Simulation summary

[DFT-LDA] AlP5N5As (P-6m2): density of states within about 0.4 eV of the Fermi level = 0.455 states/eV per atom
[DFT-LDA] hexagonal PbTe (lead telluride) (P63/mmc, No. 194), -1% uniaxial strain along [0001]: energy relative to the unstrained cell = 0.509 meV/atom, uniaxial stress, positive in tension = -0.479 GPa
[DFT-LDA] tetragonal MnN (manganese mononitride) (I4/mmm, No. 139), -1% biaxial strain in the (001) plane: volume = 7.9 Å³/atom
[MN15] tetragonal BaLaTe2F (P4/nmm, No. 129): computed band gap = 1.75 eV
[GGA-PBEsol] cubic ReFeRhGe (F-43m, No. 216): computed band gap = 0.00 eV
[r²SCAN] AgCu4CoSn2 (Pmm2), -1% biaxial strain in the (010) plane: computed band gap = 0.00 eV
[r²SCAN] orthorhombic Li2SnO3 (lithium stannate) (Cmc21, No. 36): formation energy = -1.97 eV/atom
[DFT-LDA] WPd6Ga (P4/mmm) (remark: doubtful: it includes the strain energy of another functional's geometry): formation energy = -0.27 eV/atom
[G0W0+BSE] cation-ordered rock-salt lithium orthoniobate: binding energy of the lowest direct exciton = 1.330 eV, energy of the lowest bright exciton = 5.340 eV, refractive index at 589 nm with excitons = 1.962
[HSE] trigonal Sr2In6Pb (P-3m1, No. 164): computed band gap = 0.00 eV
[GGA-PBEsol] rhombohedral BiInTe3 (R3m, No. 160): volume = 30.8 Å³/atom
[MS1] Ta3WB3 (R3m), +2.25% uniaxial strain along [0001], other dimensions held: density of states within about 0.2 eV of the Fermi level = 0.419 states/eV per atom
[MACE-MPA-0 (machine-learned potential)] monoclinic In3SnBi (P21/m, No. 11) (remark: doubtful: it relaxed to a cell whose proportions differ from the given one's by over 8%): lowest optical phonon at the zone centre (negative if imaginary) = 18.53 cm⁻¹
[GGA-PBEsol] tetragonal Ba2RuHgN (P4/mmm, No. 123): density of states within about 0.2 eV of the Fermi level = 0.509 states/eV per atom, shear modulus (Hill average) = 30.17 GPa, Young's modulus (Hill average) = 78.28 GPa, elastic constant C11 = 103.5 GPa, elastic constant C12 = 16.28 GPa, elastic constant C13 = 31.46 GPa
[PBEsol+DMFT] InNi5 (P-62m): largest lasting moment of a d shell in the paramagnet = 0.242 μB, largest instantaneous moment of a d shell = 1.020 μB, mass enhancement of the quasiparticles = 2.030
[GGA-PBEsol] tetragonal Fe7Pd (I4/mmm, No. 139): net magnetic moment = 2.27 μB/atom
[GGA-PBEsol] trigonal VPt4Si5 (P3m1, No. 156), +1.6% biaxial strain in the (0001) plane: density of states within about 0.2 eV of the Fermi level = 0.376 states/eV per atom, energy relative to the unstrained cell = 7.695 meV/atom, mean in-plane stress, positive in tension = 4.787 GPa
[PET-OMat-S (machine-learned potential)] tetragonal ordered SnSe0.8Te0.2 (I4/mmm, No. 139): lowest optical phonon at the zone centre (negative if imaginary) = -48.94 cm⁻¹
[r²SCAN] orthorhombic Na2Bi2O2SSe (Cmm2, No. 35), P4mm order: volume = 19.2 Å³/atom
[GFN1-xTB (tight binding)] Al4PAs3 (Amm2): lowest optical phonon at the zone centre (negative if imaginary) = 48.28 cm⁻¹
[r²SCAN+rVV10] triclinic C16H4Cl4N4 (P-1, No. 2), +1% biaxial strain in the (001) plane: energy relative to the unstrained cell = 0.101 meV/atom, mean in-plane stress, positive in tension = 0.151 GPa
[r²SCAN] cubic Co2Sn3Pb (Pn-3m, No. 224): bulk modulus = 99 GPa
[GGA-PBEsol] zinc-blende Si0.5Sn0.5, +1.5% biaxial strain in the (111) plane, other dimensions held (remark: doubtful: the gap is so narrow that the bands may be inverted): mean electron effective mass = 0.12 m_e
[rMS-RPBEl] trigonal Ti2SiMoC4 (P3m1, No. 156), -1% biaxial strain in the (0001) plane: density of states within about 0.4 eV of the Fermi level = 0.363 states/eV per atom